r2SCAN+rVV10 gives Ag2Te2Se [R-3m] a bulk modulus B0 of 60 GPa. r2SCAN+rVV10 gives CsV2Sb2 [C2/m] (remark: the magnetic order is undecided) a site magnetic moment (max.) of 1.70 μ_B, a volume magnetization μ0M of 0.10 T and a modulus of the electron spin polarization P(EF) of 6 %.